With PBEsol on r²SCAN geometries, we obtain for an N vacancy (4.4 Å into the electrode from the electrode's outer plane; nearest its centre are Ta at 1.9 Å, Ta at 1.9 Å and Ta at 1.9 Å) in a stack of amorphous HfO2 between TaN(001) electrodes with 4.8 more O per nm² (remark: atoms' shifts narrowly missed their lab check; one small model of the interface; the stack has a lower, rebuilt form) an average initial-state Ta 4f BE shift due to the defect for the 2 atoms in the lower-valued of 2 groups 1.9 Å from its center of -0.62 eV, an initial-state ΔBE(Ta 4f) due to the defect (single atom, higher ΔBE of 2 site types 1.9 Å from defect center) of -0.37 eV, an initial-state Ta 4f binding energy shift due to the defect, for a single atom 2.1 Å from the defect centre of -0.70 eV, a defect-induced Ta 4f core-level binding energy shift (initial-state approximation, mean of 2 atoms at 2.2 Å from the defect centre) of -0.42 eV, an initial-state N 1s binding energy shift due to the defect, for a single atom 2.9 Å from the defect centre of -0.09 eV and a change in N 1s binding energy on introducing the defect (initial-state model, single atom, lower in value of 2 kinds of site 3.0 Å from the defect centre) of -0.12 eV.